* orthorhombic Cd4OS3 (1 0 0) surface (Pmn21, no. 31): r2SCAN+rVV10 surface energy 0.62 J/m²
* monoclinic Mn3Ga2O8 (manganese gallium oxide) (C2/m, no. 12): the RPA on the spins' coupling (on r2SCAN+U's orbitals) lead of parallel spins by the RPA -21 meV per magnetic atom